First-principles data

| Compound | Symmetry | Case | Functional | E_vac − E_VBM [eV] |
|---|---|---|---|---|
| GaZn₂AgO₄(100) surface | I-42m, #121 | 4.8-Å-thick slab | DFT-HSE06 | 7.40 |